First-principles data

formula, space group, theory, remark, ΔEf [eV/atom]
LaAg2SbO2Se2, P4mm, r²SCAN, -, -1.39
MoSnSe4, "Imm2, #44", MS0, doubtful: it includes the strain energy of another functional's geometry, -0.17
Pb4CdS4Te, "I4/m, #87", SG4, -, -0.43
UPt2Al3, "P6/mmm, #191", HSE06, not the ground state; doubtful, -1.08
Ag2Zn3Tl3, "R32, #155", r²SCAN, -, 0.21
Sr2CoPt3Si4, "P-4m2, #115", r2SCAN+rVV10, -, -0.85
K2BaIrO4, "I-4m2, #119", SevenNet-0 (machine-learned potential), -, -1.59
PtCo4Ni3, "Pmm2, #25", GGA-PBEsol, -, 0.00
Ba2GaSe4, "P21/c, #14", rev-vdW-DF2, doubtful: it includes the strain energy of another functional's geometry, -1.47
BaMgF2, R-3m, PET-MAD-S 1.6 (machine-learned potential), -, -2.87
Nb4Sn3, "I4/mmm, #139", r²SCAN, -, -0.14
Ti8Co3Cu5, "P4mm, #99", LDA, doubtful: it includes the strain energy of another functional's geometry, -0.13